Simulation summary

ZnSe containing 10^18 Li atoms/cm³, grown at 600 °C and anion richness 0.1 (0 = anion-poor, 1 = anion-rich) / VASP (PBEsol with hybrid band edges) / supersaturation -0.252 eV